compound & symmetry & functional & result \\
\hline
Ba$_3$Au$_2$In$_4$ & C2/m, No. 12 & DFT-r2SCAN & mean net atomic charge of Ba from Bader analysis 1.24 e; mean net atomic charge of Au from Bader analysis -1.10 e; mean net atomic charge of In from Bader analysis -0.38 e \\
Ca$_5$(PO$_4$)$_3$ & P6$_3$/m, No. 176 & DFT-r2SCAN & mean net atomic charge of Ca from Bader analysis 1.61 e; mean net atomic charge of P from Bader analysis 3.87 e; mean net atomic charge of O from Bader analysis -1.60 e \\